Off-center S_Ti in orthorhombic TiSi$_{2}$ in Fddd (a < b < c) was studied in r2SCAN (remark: not checked against measurements), where its defect formation energy relative to the lowest-energy S site at the Ti-rich limit where a native defect becomes spontaneous equals 5.65 eV, its defect formation energy relative to the lowest-energy S site at the Si-rich limit where a native defect becomes spontaneous equals 0.16 eV and its formation energy above that of the most favorable S site, for chemical potentials at the middle of their allowed range equals 2.91 eV. Off-center S on Au's site in Au in Fm-3m was studied in r2SCAN (remark: not checked against measurements), where its formation energy relative to the most stable S site equals 0.00 eV. A sulfur substitutional in cubic Mo in Im$\bar{3}$m was studied in r2SCAN (remark: not checked against measurements), where its formation energy relative to the most stable S site equals 0.00 eV. Sulfur at the nickel position in orthorhombic NiSi in Pnma was studied in PBEsol (remark: not checked against measurements), where its defect formation energy relative to the lowest-energy S site at the Ni-rich limit where a native defect becomes spontaneous equals 3.62 eV, its defect formation energy relative to the lowest-energy S site at the Si-rich limit where a native defect becomes spontaneous equals 0.00 eV and its formation energy above that of the most favorable S site, for chemical potentials at the middle of their allowed range equals 1.56 eV. Interstitial S in W in Im-3m was studied in PBEsol (remark: not checked against measurements; may not be converged with the cell's size), where its formation energy relative to the most stable S site equals 3.48 eV. Within r2SCAN, off-center S_Mo in tetragonal MoSi$_{2}$ in I4/mmm (remark: not checked against measurements) is found to have a defect formation energy relative to the lowest-energy S site at the Mo-rich limit where a native defect becomes spontaneous of 7.72 eV, a defect formation energy relative to the lowest-energy S site at the Si-rich limit where a native defect becomes spontaneous of 0.00 eV and a formation energy above that of the most favorable S site, for chemical potentials at the middle of their allowed range of 3.30 eV. Within r2SCAN, the sulfur interstitial in cubic Al$_{3}$Sc in Pm$\bar{3}$m (remark: not checked against measurements; a host atom left its site as it relaxed; may not be converged with the cell's size) is found to have a defect formation energy relative to the lowest-energy S site at the Al-rich limit where a native defect becomes spontaneous of 1.73 eV, a defect formation energy relative to the lowest-energy S site at the Sc-rich limit where a native defect becomes spontaneous of 2.12 eV and a formation energy above that of the most favorable S site, for chemical potentials at the middle of their allowed range of 1.69 eV. Within RPBE, the sulfur interstitial in cubic Ta in Im$\bar{3}$m (remark: not checked against measurements) is found to have a formation energy relative to the most stable S site of 0.00 eV.